Simulation summary

NpTe [Fm-3m], (110) surface, 10.8 Å film / GGA-PBEsol / work function φ 3.09 eV
(100) tetragonal In₂SnSrZn surface [I4mm, no. 107], t_film = 7.1 Å / GGA-PBEsol / work function φ 3.84 eV
Pd6CuAl2 [Fmmm], (100) surface, 4.0 Å film / BLYP / work function φ 4.57 eV
TaV5C4, (100) film, about 12 Å thick (on the ordered crystal's own axes), with W for the outermost V / GGA-PBEsol / work function φ 4.49 eV
(100) tetragonal Pd₃Ti surface [I4/mmm, no. 139], t_film = 5.8 Å / GGA-PBEsol / work function φ 4.60 eV
(112̄0) rhombohedral GaMgNiSr surface [R3m, no. 160], t_film = 8.5 Å / HSE / work function φ 3.21 eV
(101) tetragonal Al₄Cu₂Fe surface [I4/mmm, no. 139], t_film = 7.6 Å / GGA-PBEsol / work function φ 4.54 eV
AlCu₅Zn₂, (100)-cut slab, approximately 7 Å in thickness, {110}-oriented in the parent tetragonal frame, tin in place of the outermost aluminum / HSE / work function φ 4.39 eV
IrTe₅, (010)-cut slab, approx. thickness 8 Å, Se instead of the outermost Te / v2-sregTM / work function φ 5.12 eV
Ti3Ru [P4/mmm], (110) surface, 8.6 Å film / GGA-PBEsol / work function φ 4.21 eV
(001) monoclinic AsRuSe surface [P2₁, no. 4], t_film = 8.5 Å / r2SCAN+rVV10 / work function φ 4.99 eV
NbIr2Cu [I4/mmm], (100) surface, 7.9 Å film / HSE / work function φ 4.47 eV
(110) tetragonal PtRu₂Ti₃ surface [P4/mmm, no. 123], t_film = 6.6 Å / r²SCAN / work function φ 4.45 eV
ScAuIn [P63/mmc], (10-10) surface, 8.3 Å film / HSE / work function φ 3.11 eV
(010) orthorhombic Ga₂IrZr surface [Cmcm, no. 63], t_film = 9.7 Å / HSE12s / work function φ 3.82 eV
Mg2ScPd2 [P-3m1], (10-11) surface, 12.7 Å film / BLYP / work function φ 3.29 eV